First-principles data

At the PBEsol on HSE06 geometries level, S_N-Sc_Al in w-aluminium nitride (charge 0, spin 1/2, about Cs symmetry, nucleus: Al with 3 N at 1.85 to 1.87 Å and 1 S at 2.19 Å, 3.8 Å from the atom with the most spin) (remark: the isotropic part lacks core polarization) shows an isotropic ²⁷Al HFCC of 65.7 MHz and a ²⁷Al anisotropic hyperfine constant b (A∥ = a + 2b) of 2.69 MHz.